Cu₃Ni₃Sn₂ (space group Pm), -3% strain along [100], no Poisson relaxation
functional: LDA
DOS within ~0.2 eV of EF: 0.434 states/eV per atom
E_strained − E_unstrained: 8.802 meV per atom
uniaxial stress (tension positive): -7.795 GPa

CoFeNiPt (space group Pmmm), under uniaxial strain of +1% in the [010] direction
functional: LDA
DOS within ~0.2 eV of EF: 0.748 states/eV per atom
electron spin polarization in an energy window around EF: -32.44 %
maximum local spin moment: 2.815 Bohr magnetons
E_strained − E_unstrained: 0.563 meV per atom
uniaxial stress (tension positive): 1.777 GPa

O₅RuW (space group Amm2), (010) biaxial strain, ε = +0.75%
functional: GGA-PBE
DOS within ~0.2 eV of EF: 0.265 states/eV per atom

AlLa₂MnO₆ (space group P4/mmm), at 8 GPa
functional: vdW-DF-cx
remark: doubtful
DOS within ~0.2 eV of EF: 0.207 states/eV per atom
electron spin polarization in an energy window around EF: -46.75 %
maximum local spin moment: 2.971 Bohr magnetons

θ-Ni2Si (space group P63/mmc)
functional: GGA-PBE
DOS within ~0.2 eV of EF: 0.559 states/eV per atom

SbTe₂V₂ (space group P6₃/mmc)
functional: r²SCAN
DOS within ~0.2 eV of EF: 0.526 states/eV per atom
electron spin polarization in an energy window around EF: 76.86 %
maximum local spin moment: 1.776 Bohr magnetons

FeInO₃ (space group P6₃/mmc)
functional: LDA
DOS within ~0.2 eV of EF: 0.654 states/eV per atom
electron spin polarization in an energy window around EF: -83.84 %
maximum local spin moment: 2.199 Bohr magnetons

CGe₂Si₃ (space group Imm2), under biaxial strain of +4.5% in the (001) plane, other dimensions fixed
functional: GGA-PBE
DOS within ~0.2 eV of EF: 0.079 states/eV per atom